Q: What does r²SCAN+rVV10 give for vacancy-compensated Ba-doped Hf0.5Zr0.5O2 (monoclinic, P21/c) with 6.25% Ba on cation sites and 3.12% vacancies on O sites (polar-phase (111) in-plane lattice, ε∥ = -2%, this phase in its lowest-energy epitaxial orientation, single quasirandom Hf15Zr15Ba2O62 supercell) (remark: not checked against measurements)?
A: The energy relative to the polar Pca21 film is 36.6 meV per formula unit.

Q: What does LDA give for tetragonal (P42/nmc) HfO2 with Ba on 6.25% of the cation sites and compensating vacancies on 3.12% of the O sites (clamped to the polar phase's (001) plane at +2% biaxial strain, in its own lowest orientation, one quasi-random Hf30Ba2O62 cell) (remark: the same calculation in r2SCAN+rVV10 missed its lab check; the tetragonal cell is distorted, and is tetragonal only on average)?
A: The energy relative to the polar Pca21 film is 4.4 meV per formula unit.

Q: What does HSE06 on r²SCAN+rVV10 geometries give for Gd-doped tetragonal (P42/nmc) HfO2 with Gd on 6.25% of cation sites and compensating vacancies on 1.56% of O sites (polar-phase (001) in-plane lattice, ε∥ = -2%, this phase in its lowest-energy epitaxial orientation, single quasirandom Hf30Gd2O63 supercell) (remark: the same calculation in r2SCAN+rVV10 missed its lab check)?
A: The energy relative to the polar Pca21 film is 27.2 meV per formula unit.

Task: estimate the r2SCAN result for Er:ZrO2 in the antipolar Pbca phase, 6.25 cation% Er, with compensating V_O on 1.56% of O sites (polar-phase (111) in-plane lattice, ε∥ = -2%, this phase in its lowest-energy epitaxial orientation, single quasirandom Zr30Er2O63 supercell) (remark: not checked against measurements).
Answer: energy relative to the polar Pca21 film -7.3 meV per formula unit

Task: estimate the r2SCAN result for La:HfO2 in the antipolar Pbca phase, 6.25 cation% La, with compensating V_O on 1.56% of O sites (polar-phase (111) in-plane lattice, ε∥ = 0%, this phase in its lowest-energy epitaxial orientation, single quasirandom Hf30La2O63 supercell) (remark: not checked against measurements).
Answer: energy relative to the polar Pca21 film -7.8 meV per formula unit

Q: What does HSE06 on r²SCAN+rVV10 geometries give for the polar Pca2₁ phase of HfO2 with 6.25 cat.% Ca and compensating vacancies on 3.12% of O sites (polar-phase (001) in-plane lattice, ε∥ = +2%, this phase in its lowest-energy epitaxial orientation, single quasirandom Hf30Ca2O62 supercell) (remark: not checked against measurements)?
A: The energy relative to the polar Pca21 film is -13.6 meV per formula unit.

Task: estimate the r²SCAN+rVV10 result for Hf0.5Zr0.5O2:Ti (Pca2₁, Ti on 12.5% of cation sites) (polar-phase (001) in-plane lattice, ε∥ = 0%, this phase in its lowest-energy epitaxial orientation, single quasirandom Hf14Zr14Ti4O64 supercell) (remark: not checked against measurements).
Answer: energy relative to the polar Pca21 film 0.0 meV per formula unit

Task: estimate the PBEsol result for Lu-doped tetragonal (P42/nmc) Hf0.5Zr0.5O2 with Lu on 6.25% of cation sites and compensating vacancies on 1.56% of O sites (polar-phase (111) in-plane lattice, ε∥ = 0%, this phase in its lowest-energy epitaxial orientation, single quasirandom Hf15Zr15Lu2O63 supercell) (remark: the same calculation in r2SCAN+rVV10 missed its lab check).
Answer: energy relative to the polar Pca21 film 25.2 meV per formula unit